Calculations on orthorhombic Sc5Co2As (Fmmm) with HSEsol yield a density of states within about 0.4 eV of the Fermi level of 0.743 states/eV per atom.